{"compound": "hexagonal Ga1 N1", "space_group": "P6_3mc", "system": "(10-10) cleavage through a layer of substitutional Sc on Ga sites, wurtzite phase, Sc areal density 1.51 nm⁻², i.e. 1 per 4 in-plane primitive cells, no net charge, cleavage between atomic layers separated by 1.84 Å, mixed Ga/N termination on each side", "method": "r2SCAN+rVV10 on r2SCAN geometries", "remark": "not checked against measurements", "change in the rigid work of separation per Sc atom (from the pure crystal's) [eV]": -0.54, "peak traction (in rigid separation, estimated at r2SCAN's peak opening) [GPa]": 37.0, "relative change in the peak traction (from the pure crystal's, estimated at r2SCAN's peak opening) [%]": -4.0}